DFT results

1T-HfSe₂
functional: PBE+D3(BJ)
C33: 46.43 GPa
C44: 14.31 GPa
VRH Poisson's ratio: 0.204

RhPt (space group R3̄m, No. 166), -1.6% (0001) biaxial strain
functional: PET-MAD-S 1.6 (machine-learned potential)
E(ε) − E(0): 10.14 meV atom⁻¹
average of the two in-plane principal stresses (tension taken as positive): -7.225 GPa

RuNiAl2 (space group P4/mmm), +1.6% uniaxial strain along [001]
functional: r2SCAN
average DOS within approximately ±0.2 eV of the Fermi level: 0.338 states/eV per atom
mean carrier speed at the Fermi energy: 5.399 10⁵ m/s
E(ε) − E(0): 2.840 meV atom⁻¹
uniaxial stress (tension positive): 4.278 GPa

CdCu₂O₃ (space group P3m1, No. 156), -1.6% (0001) biaxial strain
functional: PBEsol
remark: doubtful
magnetization M: 0.05 μB per atom

Ga₇AlP₃As₅ (space group Cm, No. 8), +1.6% (001) biaxial strain, out-of-plane dimension fixed
functional: PBE0@PBE
theoretical energy gap: 2.16 eV

Hg₂Zn₆S₇Se (space group P3m1, No. 156), +2% (112̄0) biaxial strain
functional: HSE06@PBE
theoretical energy gap: 1.48 eV

Cd₄Zn₂S₃Se₃ (space group P3m1, No. 156), +0.75% (0001) biaxial strain
functional: PET-OMAD-S (machine-learned potential)
mean atomic volume: 24.7 Å3/atom

MgZnO₂ (space group P4̄m2, No. 115), strained +1.8% in shear between [110] and [001]
functional: rigid-ion Morse (force field)
E(ε) − E(0): 0.752 meV atom⁻¹
tangential stress: 1.121 GPa

IrAu₂CdZn₄ (space group R3̄m, No. 166)
functional: PBEsol
average DOS within approximately ±0.2 eV of the Fermi level: 0.225 states/eV per atom

AgInO (space group P4/mmm, No. 123), at 2.5 gigapascals
functional: PBEsol
remark: doubtful
average DOS within approximately ±0.2 eV of the Fermi level: 0.147 states/eV per atom

ThSbSe (space group P4/nmm, No. 129)
functional: SevenNet-0 (machine-learned potential)
G_VRH: 22.12 GPa
VRH Young's modulus: 60.22 GPa
C11: 98.48 GPa
C12: 79.00 GPa
C13: 47.42 GPa
C33: 107.2 GPa

Cd₄Se₃Te (space group P3m1, No. 156), ε_[0001] = -3%, uniaxial
functional: bond-order (force field)
softest optical mode frequency at q = 0 (negative if unstable): 33.99 1/cm